- clean Ru(0001), reaction HfCl4 → HfCl3* + Cl* at a full inhibitor layer of aniline (bound by aniline → C6H6N* + ½ H2; 1.9 per nm²), less one molecule per cell,, A = 1.57 nm² per cell: r2SCAN+rVV10 interatomic distance between the reacting hafnium and chlorine atoms at the transition state 3.22 Å, interatomic distance between the reacting chlorine and ruthenium atoms at the transition state 2.43 Å
- amorphous InGaZnO4 (cooled at 270 K/ps), O atom (bonded to 1 In, 1 Ga and 2 Zn; 3.72 Å from the defect) at interstitial H (charge -1; as a hydroxyl; nearest metals Ga at 2.5 Å, Ga at 2.6 Å, Zn at 2.6 Å, In at 2.7 Å and Ga at 2.8 Å): LAK on r2SCAN geometries (remark: such values missed their lab check; a learned potential made the glass; it may ionize in a larger cell; metals trap two of the electrons, and in HSE06 such forms are almost never as stable as charge +1; includes a lasting rearrangement of the glass) nuclear quadrupole coupling constant C_Q of ¹⁷O -3.82 MHz
- amorphous SiO₂ surface bearing 4.1 OH groups per nm², reaction [C11H19O2]* + Hf(NMe2)4 → NMe2* + [C11H19O2]Hf(NMe2)3 (Hf(NMe2)4 = tetrakis(dimethylamido)hafnium) at a full inhibitor layer of 2,2,6,6-tetramethyl-3,5-heptanedione (enol) (bound by Hthd + OH* → C11H19O2* + H2O; 1.4 per nm²), 10 Pa gas pressure, 1.45 nm² cell: transition-state theory on HSE06-D3(BJ)//r2SCAN+rVV10 (remark: not checked against measurements; a higher saddle may lie on the way; one patch of a glass that a learned potential made; the reference layer relaxed to a lower form; the slab has a lower form; with estimated vibrations) log10 of the forward rate constant from the adsorbed state (s⁻¹) at 250 °C -23.9
- acetic acid adsorbed on bare Ti(0001), coverage 0.84 per nm², intact: rev-vdW-DF2 (remark: the program warned about an electronic state; at best metastable, as a reacted form is lower in r2SCAN+rVV10) shortest interfacial O-Ti bond, adsorbate O to substrate Ti 2.03 Å
- (1̄11)-oriented monoclinic HfO₂ after surface hydroxylation (2.3 × 10¹⁴ terminal and 2.3 × 10¹⁴ bridging OH groups/cm²), C atom (in C6H15O3Si; bonded to 3 H and C; one of 3 alike) of the adsorbed product of the step O-H* + Si(OEt)4 → O-Si(OEt)3* + EtOH, surface coverage 0.76 nm⁻²: PBEsol ΔSCF on r2SCAN+rVV10 geometries (remark: its lab check passed, but had no case like this; the product may have lower forms) C 1s binding energy (referenced to the vacuum level of the adsorbate-free surface, calibrated to one measured line) 289.68 eV
- amorphous Si₃N₄, surface groups: 4.3 NH₂/nm² + 4.3 NH/nm², reaction NH2* + toluidine → C7H8N* + NH3 (toluidine = p-toluidine), 10 Pa gas pressure, 1.16 nm² cell: transition-state theory on r2SCAN+rVV10 (remark: this method missed its lab check on sticking probabilities; crowded by its periodic images; its edge-sharing tetrahedra may be unusually reactive; one patch of a glass that a learned potential made; the slab has a lower form; with estimated vibrations) log10 of the site-normalized net reaction rate in s⁻¹ at 150 °C, with competing channels neglected -13.8, log10 of the site-normalized net reaction rate in s⁻¹ at 250 °C, with competing channels neglected -11.5, log10 of the site-normalized net reaction rate in s⁻¹ at 350 °C, with competing channels neglected -9.9, log10 of the site-normalized net reaction rate in s⁻¹ at 450 °C, with competing channels neglected -8.8
- amorphous Ga-Zn mixed oxide with a molar Ga-to-Zn ratio of 1:5, Zn atom (neighbours O at 1.88, 1.94 and 2.21 Å; nearest metal Zn at 2.80 Å; 1.83 Å from the defect) at an O vacancy (charge +1; the missing O was bonded to 1 Ga and 2 Zn; nearest metals Ga at 1.8 Å, Zn at 1.8 Å, Zn at 1.8 Å, Zn at 3.1 Å and Zn at 3.4 Å): LAK on r2SCAN geometries (remark: not checked against measurements; a learned potential made the glass; the isotropic part lacks core polarization; this form is never the stable one in HSE06) ⁶⁷Zn isotropic hf coupling 79.0 MHz, smallest-magnitude ⁶⁷Zn A-tensor principal component 71.0 MHz, ⁶⁷Zn hyperfine tensor eigenvalue of second-largest magnitude 73.0 MHz, ⁶⁷Zn HFC tensor principal value of greatest magnitude 94.0 MHz
- rearranged form of bare C54-TiSi2(001), after adsorbing 11.5 H per nm², surface area of 1.57 nm² per cell: r2SCAN+rVV10 (remark: a rebuilt layer, which a real surface needn't reach) mean Bader charge before modification of surface Si bonded to 2 H of the added atoms -0.57 e, mean net atomic charge (Bader) after modification, surface Si with 2 added H neighbors 0.50 e, mean length of the intact back bonds to Si, Ti before the modification (surface Si bonded to 2 H of the added atoms) 2.599 Å, mean length of the intact back bonds to Si, Ti after the modification (surface Si bonded to 2 H of the added atoms) 2.663 Å
- isolated system of one neutral zinc atom and one neutral silver atom, lowest electronic state found, relative to the separated-atom limit: scalar-relativistic r2SCAN (remark: not checked against measurements) interatomic potential energy U(r) at r = 0.3 Å 8817.4 eV, interatomic potential energy U(r) at r = 0.35 Å 5910.3 eV, interatomic potential energy U(r) at r = 0.4 Å 4112.1 eV, interatomic potential energy U(r) at r = 0.45 Å 2968.2 eV, interatomic potential energy U(r) at r = 0.5 Å 2133.0 eV, interatomic potential energy U(r) at r = 0.6 Å 1120.1 eV
- H-Si(111) surface with each top Si atom singly terminated, etch step (*Si)3Si(NH2) + HCl(g) → (*Si)2SiCl(NH2) + *SiH (HCl breaking the Si-Si back bond), simulation cell of 1.15 nm²: RPBE//r2SCAN+rVV10 (remark: r2SCAN+rVV10 missed its lab check on barriers; a lower path may exist) activation energy from the adsorbed state 1.92 eV, ETS (relative to separated reactants) 1.83 eV, Ea,rev 1.15 eV
- bixbyite In₂O₃, substitutional Ir impurity at the In site, charge 0, on the In site with 6 O at 2.18 Å, atom: O with 1 Ir at 2.09 Å and 3 In at 2.16 to 2.22 Å, 2.1 Å from the defect: r2SCAN ΔSCF (remark: such values missed their lab check) EB(O 1s) − EB(O 1s, perfect crystal) 0.12 eV, O 1s initial-state CLS vs. defect-free bulk 0.25 eV, final-state relaxation contribution to the O 1s BE shift from the perfect-lattice value -0.13 eV
- rhombohedral Rh3 Te8 (space group R3̄), r2SCAN-relaxed structure: PBEsol + Boltzmann transport with a constant mean free path (remark: the same calculation in r2SCAN missed its lab check; without dispersion, so weakly bound layers or chains may lie too far apart; so anisotropic that a polycrystal's value can lie far from the mean) initial slope dρ_H/dB of the ordinary Hall resistivity for B ∥ a at 295 K (negative if electron-like) -19.2 ×10⁻¹⁰ m³/C, low-field ordinary RH (295 K, H ∥ c) -14.7 ×10⁻¹⁰ m³/C, direction-averaged initial slope dρ_H/dB of the ordinary Hall resistivity at 295 K (negative if electron-like) -17.7 ×10⁻¹⁰ m³/C